First-principles data

hydroxylated m-HfO2(-111) with terminal and bridging OH coverages of 2.3 and 2.3 nm⁻², surface Hf atom (bonded to 6 O, and to N of the adsorbate; 1.5 Å below the adsorbate-free surface's top heavy atom) beside intact adsorbed SiH(NMe2)3, coverage 0.76 per nm² | HSE06 ΔSCF on r2SCAN+rVV10 geometries (remark: its lab check passed, but had no case like this; its calibration, in a metal, may not carry over; less sure for a transition metal in a compound) | core-level Hf 4f7/2 binding energy (from the vacuum level of the adsorbate-free surface, calibrated to one measured line): 21.53 eV